First-principles data

PBEsol (partly with r²SCAN force constants) + T-matrix and Boltzmann transport predicts that a Ga_Sn center in rutile SnO2 in P4_2/mnm (charge +1, no free-carrier scattering, 1e20 defects/cm³, averaged over directions) (remark: the same calculation in r2SCAN missed its lab check on dopants that give free carriers; the defect's scattering is probably a little low) has a lattice thermal conductivity reduction at 300 K of 32 % and an excess thermal resistivity at 300 K of 13 m K/kW. rev-vdW-DF2 gives an ordered monolayer of the amine C12H27N (R-NH2 → RNH2*, R = dodecyl) on bare Re(0001) substrate (4.36 molecules per nm², 2 per cell) (remark: this kind of calculation missed its lab check; such tilts were far too large) an average angle between the molecular tails and the surface normal of 41 °. DD-RSH-CAM gives vanadium (V, which isn't a vacancy) on Al's site in Ga3AlP4 in P-43m (an ordered alloy) (remark: less sure for a partly filled d or f shell; this method missed its lab check) a transition level ε(0/−1) measured from the VBM of 1.70 eV and a transition level ε(0/−1) measured down from the CBM of 0.68 eV. optB88-vdW//rev-vdW-DF2 gives the reaction Rh(cyclo[CH2CH2CHCHCH2CHCHCH])(acac)* → Rh(acac)* + cyclo[CH2CH2CHCHCH2CHCHCH]* on Rh(100) (acac: acetylacetonate) (remark: the same calculation in rev-vdW-DF2 missed its lab check; only an estimate, as no saddle converged) an activation energy from the adsorbed reactant of 1.10 eV. r²SCAN + harmonic transition-state theory gives an interface-adjacent O vacancy for o-HfO2(100) on a-SiO2 (1.8 Å into the orthorhombic HfO2 from interface 2, total charge +1, reaction: H in the O vacancy → the vacancy + H on a nearby anion) (remark: one path at one site in one model; only H's modes are counted; no tunnelling; not checked against measurements) a deuterium kinetic isotope effect (k_H/k_D) on the forward rate constant at 125 °C of 1.6, a deuterium kinetic isotope effect (k_H/k_D) on the forward rate constant at 400 °C of 1.5, a ratio of reverse rate constants for H and D, k_r(H)/k_r(D), at 125 °C of 4.6 and a ratio of reverse rate constants for H and D, k_r(H)/k_r(D), at 400 °C of 2.6. LAK on r²SCAN geometries predicts that an O vacancy (charge +1; the missing O was bonded to 2 In and 1 Ga; nearest metals Ga at 1.7 Å, In at 2.3 Å, In at 2.4 Å, In at 3.1 Å and Ga at 3.5 Å) in amorphous oxide of In and Ga in the atomic ratio 3:1 (remark: not checked against measurements; a learned potential made the glass; this form is never the stable one in HSE06) has a second-moment width √M_2 of the full In, Ga and H ESR hyperfine envelope of 73.0 mT, an RMS field spread σ_B of the whole In, Ga and H EPR hyperfine pattern about its center of gravity (largest single-nucleus contribution excluded) of 10.3 mT and an effective fraction of the ~180-atom cell over which the spin is delocalised (participation ratio) of 0.038. r²SCAN with semicore states gives an O atom (bonded to 4 In at 2.13 to 2.20 Å) in amorphous In2O3 (defect-free, quenched sample 7) (remark: such values missed their lab check; a learned potential made the glass) a nuclear quadrupole coupling constant C_Q of ¹⁷O of -1.13 MHz. rev-vdW-DF2 gives the band of the antisymmetric Si-C stretch of C bonded to B and three Si (one mode per cell) at the reacting site after the step BH3(g) → BH2* + H* (at the two atoms of one dimer (bare Si and bare C)) on silicon (001) (clean, 2x1 reconstruction) (2.4 nm² cell) (remark: not checked against measurements; the product may have lower forms; less sure, as it couples to atoms that were held) an IR intensity per cell with the field normal to the surface of 0.0 km/mol. r²SCAN gives interstitial Ca in amorphous Al3O3N (charge 0, mean over cells' lowest sites) (remark: a learned potential made the glass) a net spin magnetization of 0.0 Bohr magnetons. r²SCAN gives the bound O–vacancy pair, with the vacancy on the Ru site, in RuTi in Pm-3m (O next to 1 Ru and 4 Ti) a Bader charge on O of -1.27 e and a volume of the O atom's Bader basin of 9.9 Å^3. rev-vdW-DF2 predicts that the band of the torsion of OH bonded to Si (one mode per cell) at the reacting site before the step Zn-O-H* + HfCl4 → Zn-O-HfCl3* + HCl (earlier: ZnMe2 binds at O-H and loses Me as CH4, then H2O replaces the grafted group's Me with OH, releasing CH4) on Q³ α-cristobalite SiO2(101) surface (4.9 SiOH nm⁻²) (1.6 nm² cell) (remark: not checked against measurements) has an IR intensity per cell with the field normal to the surface of 1.1 km/mol. PBEsol on r²SCAN geometries gives interstitial Rh in amorphous TeO2 (charge +3, Fermi level at mid-gap, mean over cells' lowest sites) (remark: not checked against measurements; a learned potential made the glass) a solution energy relative to bulk Rh of 1.75 eV and a solution energy (atomic Rh reference) of -4.92 eV. HSE predicts that Be on Si's site next to Mg on Si's site in 4H-SiC in P63mc (4H polytype, charge 0, spin 1, on the hexagonal site of Si and the hexagonal site of Si, about C1 symmetry, nucleus: C with 3 Si at 1.85 to 1.87 Å and 1 Mg at 2.13 Å, with the most spin, mean of 2 alike) (remark: may be spin-contaminated) has a ¹³C hyperfine A-tensor eigenvalue closest to zero of -1.90 MHz, a ¹³C hyperfine principal value A_2 (intermediate in magnitude) of -3.02 MHz, a ¹³C hyperfine tensor eigenvalue with the largest absolute value of 64.8 MHz and a core contribution to A_iso(¹³C) of -26.7 MHz. r²SCAN on HSE06 geometries predicts that the N_O–Zr_Al pair in alpha-Al2O3 in R-3c (charge -1, spin 1/2, about C1 symmetry, nucleus: Al with 6 O at 1.80 to 2.02 Å, 3.21 Å from the atom with the most spin) (remark: the isotropic part lacks core polarization) has an isotropic hyperfine parameter a for ²⁷Al of 8.40 MHz and a ²⁷Al anisotropic hyperfine constant b (A∥ = a + 2b) of -0.70 MHz. HSE gives the Hf_Al–Zn_Al pair in AlN (charge +1, spin 1/2, about Cs symmetry, nucleus: Al with 4 N at 1.87 to 1.90 Å, 1.9 Å from the atom with the most spin) a ²⁷Al quadrupolar coupling constant of 4.76 MHz, an asymmetry parameter η of 0.42, a Voronoi spin population of the atom of -0.002 electrons, an atomic s spin population ρ_s (PAW sphere) of -0.003 electrons, an atomic p spin population ρ_p (PAW sphere) of -0.004 electrons and a N_d↑ − N_d↓ in the atom's PAW sphere of 0.003 electrons. GGA-PBEsol gives polar orthorhombic (Pca21) HfO2 with Mg on 3.12% of the cation sites and Mo on 3.12% of the cation sites (stress-free, one quasi-random Hf30MgMoO64 cell) a one third of the trace of the static dielectric tensor at fixed strain of 23.6, a clamped static relative permittivity along a (long axis) of 21.1, an ε_22^S (static) of 25.6 and a static relative permittivity ε_r along the polar c-axis at constant strain of 24.2. r²SCAN on HSE06 geometries predicts that the Sc_Hf–Sr_Hf pair in HfZrO4 in Pc (polar orthorhombic phase, Hf and Zr in alternate (001) planes, charge 0, spin 1/2, about C1 symmetry) (remark: a lower, rearranged state exists) has a N↑ − N↓ summed over all Hf atoms of -0.02 electrons, a N↑ − N↓ summed over all O atoms of 1.00 electrons, a N↑ − N↓ summed over all Sc atoms of 0.00 electrons, a N↑ − N↓ summed over all Sr atoms of 0.02 electrons and a N↑ − N↓ summed over all Zr atoms of -0.01 electrons. r²SCAN with HSE06 band edges predicts that a Si_i center in zinc-blende BN (in the growth that favours it most, with chemical potentials relative to the elements of 0 eV for Si) (remark: a lower state may be missing; the guest may have taken a host atom's site; not converged with the cell's size; not checked against measurements) has a formation energy in the -1 charge state with the Fermi level at the valence band maximum of 18.86 eV. rev-vdW-DF2//r²SCAN+rVV10 predicts that the ligand transfer F* + SiHCl(CH3)2 → Cl* + SiHF(CH3)2, which hands Cl to a top Ga atom (originally bonded to 3 F and 2 O) on fluorinated β-Ga2O3 (010) surface with an F coverage of 11.6 nm⁻² (1.37 nm² cell) (remark: not checked against measurements; the ligand ends on another atom; the surface is metastable, as it has a lower form) has a ΔE from the most strongly bound state found to the isolated products of 0.92 eV. HSE06 ΔSCF on r²SCAN+rVV10 geometries gives a B atom (bonded to 4 H and B; 1.5 Å above the adsorbate-free surface's top heavy atom) of intact adsorbed B2H6 on clean monoclinic HfO2(001) slab (coverage 0.95 per nm²) (remark: not checked against measurements; the surface is metastable, as it has a lower form; at best metastable, as a reacted form is lower; a bond of the surface opens) a B 1s core-electron binding energy shift (ΔCEBE) relative to B bound to 4 H and B in an isolated B2H6 molecule of 0.08 eV. r²SCAN+rVV10 gives the band of the Ga-O stretch of O bonded to two Ga and In (one mode per cell) at the reacting site before the step O-GaMe2* + H2O → O-GaMe(OH)* + CH4 (earlier: GaMe3 binds at O-H and loses Me as CH4) on amorphous InGaZnO4 slab bearing 6.9 OH per square nanometer of surface (1.2 nm² cell) (remark: not checked against measurements; one small patch, and a learned potential made the glass) an IR intensity per cell with the field normal to the surface of 30 km/mol. harmonic transition-state theory on optB88-vdW//rev-vdW-DF2 predicts that the reaction Ru(C6H6)(chd)* → Ru(chd)* + C6H6* on Ru(10-15) precovered with 11.8 H per nm² (1.69 nm² cell, chd: 1,3-cyclohexadiene) (remark: the same calculation in rev-vdW-DF2 missed its lab check on clean surfaces' barriers; may be too fast, as any rise to the separated fragments isn't counted) has a decadic logarithm of the reactive sticking coefficient at 300 °C in the absence of blocking by the layer of 0.0. r²SCAN predicts that C on O's site with added H near the interface of amorphous Al2O3 on β-Ga2O3(-201) (3.4 Å into the β-Ga2O3 from interface 1) (remark: one site in one model; a metastable level in HSE06; includes a wider rearrangement of the stack; the same calculation in HSE06 missed its lab check) has a defect transition energy (+3/+2) measured upward from the top of the β-Ga2O3 valence band of 1.91 eV. r²SCAN predicts that a Ga atom (bonded to 5 O; 3.96 Å from the defect) at an O vacancy with one H 2.8 Å away (charge -1; as H on metal; the missing O was bonded to 3 In; the metals nearest to the vacant site are In at 1.9 Å, In at 2.0 Å, In at 2.5 Å, In at 3.1 Å and In at 3.2 Å) in amorphous InGaZnO_x (In/Ga/Zn molar ratio 4/2/3) (remark: such values missed their lab check; a learned potential made the glass; metals trap two of the electrons, and in HSE06 such forms are almost never as stable as charge +1) has a ⁷¹Ga quadrupolar coupling constant C_Q of -20.5 MHz and an electric field gradient asymmetry parameter of 0.81. r²SCAN+rVV10 gives a short-circuited W(110)/Hf0.5Zr0.5O2(001)/W(110) capacitor with a polar Pca2_1 film (8 cation planes thick, ordered alloy, bcc W strained to fit the film, abrupt single-domain model, polarization counted from cubic fluorite, with Sc in place of all the outermost cations and 1/2 O removed for each outermost cation at its top interface, polarized toward the top interface, at the interface that the polarization points away from) (remark: not checked against measurements; the film became distorted at an interface) an interlayer spacing between the last cation layer of the film and the first electrode layer of 2.77 Å, a buckling Δz of the first electrode plane of 0.24 Å, an area-normalized Bader charge of the adjacent half-electrode of 3.05 e/nm², a mean Bader charge on the outermost oxygen atoms of the film of -1.26 e and a height of the film's outermost O atom relative to its last cation plane of 1.45 Å. HSE06 on r²SCAN geometries predicts that Zn2SnO4 (P4122), with 12.5% of Zn replaced by Ti (3.1 × 10^21 cm^-3) (periodic array of neutral dopants, site beside 6 O, at the undoped r2SCAN lattice, no spin-orbit coupling) (remark: not checked against measurements; the Fermi level is uncertain) has a penetration of the Fermi level into the conduction band of 1.899 eV. HSE gives the Ga_As–Si_As pair in GaAs (charge 0, spin 1/2, about C1 symmetry, nucleus: Ga with 3 As at 2.42 to 2.49 Å and 1 Ga at 2.50 Å, 2.5 Å from the atom with the most spin) (remark: sensitive to the k-mesh) a Voronoi spin population of the atom of 0.102 electrons, an atomic s spin population ρ_s (PAW sphere) of 0.012 electrons, an atomic p spin population ρ_p (PAW sphere) of 0.076 electrons and a N_d↑ − N_d↓ in the atom's PAW sphere of 0.008 electrons. HSE06-D3(BJ)//r²SCAN+rVV10 gives the etch step (*Si)Si(OH)3 + H2O(g) → *SiH + Si(OH)4(g) (H2O breaking the last Si-Si back bond; once the site has reacted with 2 H2O) on Si0.5Ge0.5(100)-(2×1), with one H on each dimer atom (at the Si that starts bonded to O at 1.63, O at 1.64, O at 1.64 and Si at 2.35 Å, whose 2.35 Å bond breaks, 1.22 nm² cell) (remark: not checked against measurements; may include the relief of strain in an etched pit; one random arrangement of the alloy) an E_rxn (non-interacting products minus non-interacting reactants) of -0.83 eV, a reaction energy before product desorption (relative to isolated reactants) of -1.36 eV and an E_des of the gaseous product of 0.54 eV. ωB97X-D3(BJ) gives the gas-phase conversion of Ga(CH3)3 to Ga(CH3S)(CH3)2 via protonolysis by CH3SH with release of CH4 a molar activation entropy from infinitely separated reactants along the singlet reaction path at 1 bar and 298 K of -165.2 J/(mol K) and a ΔZPVE from the separated reactants to the singlet TS of 0.9 kJ mol⁻¹. transition-state theory with Eckart tunneling on r²SCAN-D4//ωB97X-D3(BJ) predicts that the gas-phase ligand exchange Sc(Me-amd)Cp2 + SiH3N(CH3)2 → Sc(N(CH3)2)Cp2 + SiH3N(C(CH3)(NCH3))(CH3) (Me-amd: N,N'-dimethylacetamidinate) (remark: not checked against measurements) has a log10 k at 100 °C (high-pressure limit, k in cm³ molecule⁻¹ s⁻¹) of -28.2, a log10 k at 200 °C (high-pressure limit, k in cm³ molecule⁻¹ s⁻¹) of -25.9, a log10 k at 300 °C (high-pressure limit, k in cm³ molecule⁻¹ s⁻¹) of -24.4 and a log10 k at 400 °C (high-pressure limit, k in cm³ molecule⁻¹ s⁻¹) of -23.3. HSE gives the Al_Y–Hf_Y pair in cubic Y2O3 (charge 0, spin 1/2, on the Y site with 6 O at a mean 2.28 Å and the Y site with 6 O at a mean 2.28 Å, about C1 symmetry, nucleus: Hf with 6 O at 2.00 to 2.20 Å, part of the defect, 5.19 Å from the atom with the most spin) (remark: hardly checked against measurements for such a metal; the isotropic part lacks core polarization) a ¹⁷⁷Hf principal hyperfine coupling constant (smallest in magnitude) of 13.1 MHz, a hafnium-177 hyperfine interaction tensor eigenvalue with the middle absolute value of 13.2 MHz and a ¹⁷⁷Hf HFC principal value A_ii (greatest in magnitude) of 13.7 MHz. detailed balance with unit sticking on rev-vdW-DF2 gives cyclo[CH(SiH3)CHCHCHCH] on NiSi(010) with mixed Ni–Si termination (cell axes ordered b < a < c) (remark: this method missed its lab check on binding energies) a log10 k_des (s⁻¹) at 200 °C of -8.3, a log10 k_des (s⁻¹) at 300 °C of -3.3 and a log10 k_des (s⁻¹) at 400 °C of 0.2.